First-principles data

Task: estimate the HSE06 on r2SCAN geometries result for a Zn atom (bonded to 4 O; 2.97 Å from the defect) at interstitial H (charge -1; as a hydroxyl; nearest metals Ga at 2.4 Å, Ga at 2.6 Å, Zn at 2.9 Å, In at 2.9 Å and Zn at 3.0 Å) in amorphous InGaZnO4 (remark: such values missed their lab check; a learned potential made the glass; it may ionize in a larger cell; metals trap two of the electrons, and in HSE06 such forms are almost never as stable as charge +1; includes a lasting rearrangement of the glass).
Answer: ⁶⁷Zn C_Q 27.6 MHz